First-principles data

- C3Si2 (R3m): RPBE (remark: doubtful: it includes the strain energy of another functional's geometry) E_f 0.47 eV per atom
- HfNbTi2Si4 (Pmmm): GGA-PBEsol E_f -0.53 eV per atom
- orthorhombic CaZrSb₂Si₂ (Imm2, No. 44): GGA-PBE E_f -0.18 eV per atom
- tetragonal Au₂PdIn (P4/mmm, No. 123): LDA E_f -0.28 eV per atom
- Al2SeS, sheet: WC E_f -0.78 eV per atom
- trigonal W₄S₃Se₅ (P3m1, No. 156): LDA E_f -0.79 eV per atom
- cubic V₆FeAu (Pm-3, No. 200): SevenNet-l3i5 (machine-learned potential) E_f -0.08 eV per atom
- TlI-type silver monochloride: GGA-PBE E_f -0.42 eV per atom; vs experimental value: AgCl (Fm-3m): formation enthalpy -127 kJ/mol (298 K)
- hexagonal WSSe (P-6m2, No. 187): SCAN (remark: doubtful: it includes the strain energy of another functional's geometry) E_f -0.67 eV per atom
- α-PbO2-type tin(IV) oxide (Pbcn, No. 60): LDA (remark: doubtful: it includes the strain energy of another functional's geometry) E_f -1.99 eV per atom; vs experimental value: SnO2 (rutile, P42/mnm): formation enthalpy -138.8 kcal/mol
- rhombohedral Cd₂AsI (R3m, No. 160): PBE+D3(BJ) E_f -0.28 eV per atom
- MgAlCH (P4/mmm): SevenNet-l3i5 (machine-learned potential) E_f 0.05 eV per atom
- orthorhombic Ba₂CaTi₃O₉ (Cmmm, No. 65): r²SCAN E_f -3.39 eV per atom
- Ag2InGaTe4 (Ama2): SevenNet-l3i5 (machine-learned potential) E_f -0.26 eV per atom
- orthorhombic Fe₂MnPt₃Ni₂ (Pmmm, No. 47): GGA-PBEsol E_f -0.15 eV per atom
- orthorhombic VCoSi (Pnma, No. 62): GGA-PBE E_f -0.60 eV per atom